DFT results

Mg2Co4As3P (Amm2) / DFT-r2SCAN (remark: doubtful) / transverse wave speed cT in a polycrystalline solid: 2.586 km s⁻¹ / θD from the mean sound velocity: 355.6 K